Crystal; Symmetry; System; Theory; Single-atom (Einstein) wavenumber (stiffest axis, with all other atoms held) [cm-1]; Single-atom (Einstein) wavenumber (middle axis, with all other atoms held) [cm-1]; Single-atom (Einstein) wavenumber (softest axis, with all other atoms held) [cm-1]
wurtzite GaN; P63mc; P on N's site next to a vacancy of Ga, charge -3, Cs symmetry, atom: the defect's P, with 3 Ga as neighbours; r2SCAN meta-GGA; 396; 386; 326